Computed values

InAlSe3 (C2/m) | HSE06+D3(BJ) | calculated energy band gap: 1.68 eV
Y2SeSCl2 (Pmm2) | HSE06+D3 | Γ-point frequency of the computational cell's topmost phonon branch: 277.6 cm^-1 | mixing enthalpy with respect to Pmmn YSCl and Pmmn YSeCl: 10.56 meV per atom
Pt4TeS3 (Pm) | OFR2 | electronic density of states near the Fermi level (within about 0.2 eV): 0.463 states/eV per atom
WNi6Zn (P4/mmm), (001) biaxial strain, ε = +2% | r2SCAN+rVV10 | calculated energy band gap: 0.00 eV
VMoN (P4/nmm) | HSE06 hybrid DFT (remark: doubtful: it includes the strain energy of another functional's geometry) | ΔHf: -0.67 eV/atom
Rb2HgSnTe4 (I-42m) | r2SCAN meta-GGA | ΔHf: -0.54 eV/atom
RbLi2YCl6 (R-3) | r2SCAN+D3(BJ)-ATM | ε(0): 6.9
Ta2Nb4C3 (P3m1) | r2SCAN meta-GGA | phonon-limited basal-plane resistivity at room temperature: 21.61 μΩ cm | ρph(300 K) along c: 18.81 μΩ cm | electron-phonon coupling constant λ: 0.206 | electron mean free path λ (300 K): 14.16 nm